Simulation summary

At the r2SCAN+U shifted to the HSE06 gap level, CrAsO4 (I41md) shows a refractive index at long wavelengths of 2.14, an electronic permittivity of 4.58, a refractive index at 589 nm of 2.20, a birefringence at long wavelengths of 0.162, a birefringence at 589 nm of 0.173 and an onset of direct absorption at 1 per μm of 3.23 eV.

According to r2SCAN meta-GGA, the Sc-Pt-In compound Sc2Pt3In (P-3m1) has a plasma frequency of 4.70 eV, a rms Fermi velocity of 5.65 ×10⁵ m/s, a resistivity times mean free path of 13.2 ×10⁻¹⁶ Ω m², a lowest plasma frequency of 4.66 eV, a highest plasma frequency of 4.72 eV and a resistivity times mean free path along best axis of 13.0 ×10⁻¹⁶ Ω m².

According to r2SCAN+rVV10, Tl2PaSb2Se6 (C2/m) has a sizes of spin moments (with spin-orbit coupling, Pa) of 0.88 μB.

At the r2SCAN meta-GGA level, Pd8As2Te (C2/m) shows an elastic constant (C46) of 7.3 GPa.

At the r2SCAN meta-GGA level, the Ti-Nb-Zn compound Ti3NbZn (C2/m) shows a volume of 16.8 Å³/atom.

According to r2SCAN+U, CaIrO3-type Fe2O3 has a mean Bader charge (Fe) of 1.89 e and a mean Bader charge (O) of -1.26 e.

At the r2SCAN+rVV10 level, rubidium neptunium chloride (Rb2NpCl8) (P-1) shows a sizes of spin moments (with spin-orbit coupling, Np) of 2.70 μB and a net spin moment (with spin-orbit coupling) of 2.87 μB per formula unit.

According to r2SCAN+U, potassium cadmium plutonium oxide (K3CdPu2O9) (Cm) has an other spins edge below the valence band top of 0.59 eV and an other spins edge above the conduction band bottom of 0.23 eV.

At the r2SCAN+U level, parageorgbokiite (Cu5O2(SeO3)2Cl2) shows a field gradient Vzz (Se) of -37.3 ×10²¹ V/m², a field gradient's asymmetry (Se) of 0.13, a field gradient Vzz (Cl) of 11.1 ×10²¹ V/m², a field gradient's asymmetry (Cl) of 0.47, a quadrupole coupling size (Cl) of 21.9 MHz and a highest NQR line (Cl) of 11.3 MHz.

At the r2SCAN meta-GGA level, the Ca-Ag compound CaAg5 (F-43m) shows a bulk modulus of 77 GPa.

According to r2SCAN+U+rVV10, cesium magnesium vanadium iodide (CsMgVI6) (C2) has an effective density of valence states at 300 K of 6.5e+19 per cm³, a distance to the next valence band of its spin of 0.09 eV and a distance to the valence top of the other spin of 0.12 eV.

According to r2SCAN shifted to the HSE06 gap with spin–orbit coupling, lithium silver bismuth chloride (Li2AgBiCl6) (R3) has a refractive index at 589 nm (across c) of 2.08 and a refractive index at 589 nm (along c) of 2.05.